{"formula": "t-hafnium oxide", "xc": "HSE06@PBE", "theoretical largest eigenvalue gap in the neighborhood of the Fermi level [eV]": 6.460, "theoretical HOMO-LUMO gap [eV]": 6.460, "experiment": "HfO2 (phase not stated): band gap 5.9 eV"}
{"formula": "Cs2AgYCl6", "sg": "Fm-3m, #225", "case": "Sr_Y defect, 1-in-4 replacement", "xc": "DFT-PBEsol", "theoretical largest eigenvalue gap in the neighborhood of the Fermi level [eV]": 3.531, "theoretical HOMO-LUMO gap [eV]": 0.000}